DFT results

[GAM] Ni7Pb in P-6m2 (remark: doubtful): heat of formation = 0.1 eV atom⁻¹
[GGA-PBEsol] Al6CoPtRh4 in P4/mmm: heat of formation = -1.0 eV atom⁻¹
[r²SCAN] Fr9SbP2 in Immm: heat of formation = -0.3 eV atom⁻¹
[HSE] Hg2Sn2STe3 in Pmmm (remark: doubtful: it includes the strain energy of another functional's geometry): heat of formation = -0.2 eV atom⁻¹
[r2SCAN+D3(BJ)] 1T-PdSe2 in P-3m1: heat of formation = -0.3 eV atom⁻¹
[TM] AsInMgSn in P4mm: heat of formation = -0.1 eV atom⁻¹
[GGA-PBEsol] Ga5N2PSb2 in R3m: heat of formation = 0.0 eV atom⁻¹
[GGA-PBEsol] Hf5Mo4 in P-3m1: heat of formation = 0.0 eV atom⁻¹
[HSE06+D3(BJ)] CH3Br in P21/c (remark: doubtful: it includes the strain energy of another functional's geometry): heat of formation = -0.3 eV atom⁻¹
[r²SCAN] Pb3SnTe6Zn2 in P3m1 (remark: doubtful: it includes the strain energy of another functional's geometry): heat of formation = -0.3 eV atom⁻¹
[DFT-LDA] HfS6Ti2 in P-31m: heat of formation = -1.7 eV atom⁻¹
[DFT-LDA] HfZrCo2Au2Zn2 in P-4m2 (remark: doubtful: it includes the strain energy of another functional's geometry): heat of formation = -0.3 eV atom⁻¹
[DFT-LDA] Li3NbS3Se in R3m (remark: doubtful: it includes the strain energy of another functional's geometry): heat of formation = -1.1 eV atom⁻¹
[HSE] NbRu2Zn in Fm-3m (remark: doubtful: it includes the strain energy of another functional's geometry): heat of formation = -0.4 eV atom⁻¹
[PET-OMat-S (machine-learned potential)] Co3IrNi2 in P2/m: heat of formation = 0.0 eV atom⁻¹
[rMS-RPBEl] Ge2MoV2 in P4/mbm: heat of formation = -0.2 eV atom⁻¹